Crystal	Functional	Remark	Relative energy E_rel (reference: P3m1 structure) [meV/atom]
3C-SiC	non-SCC DFTB (tight binding)	doubtful: it includes the strain energy of another functional's geometry	-739.8